Within r2SCAN, TiMoSi2C4 (P3m1, No. 156) (pressure: 4 GPa) is found to have a relative volume change of -1.858 %. Within r2SCAN, Tl2ZrF6 (P-3m1, No. 164) (pressure: 7.5 GPa) is found to have a relative volume change of -14.30 %. Within r2SCAN, Al2NP (R3m, No. 160) (pressure: 10 GPa) is found to have a relative volume change of -6.884 %. BaTiN2 (I-42d, No. 122) (pressure: 10 GPa) was studied in r2SCAN, where its relative volume change equals -8.390 %. Mg2Pb2SnS5 (R3m, No. 160) (pressure: 3 GPa) was studied in r2SCAN, where its relative volume change equals -4.124 %. Within PBEsol, Tm2In (P6_3/mmc, No. 194) (pressure: 4 GPa) is found to have a relative volume change of -7.877 %. Ti3Mo2Pt (P4/mmm) (at 6 GPa) was studied in r2SCAN, where its relative volume change equals -2.911 %. Within r2SCAN, Ta3Tl (P4/mmm, No. 123) (pressure: 3 GPa) is found to have a relative volume change of -1.710 %.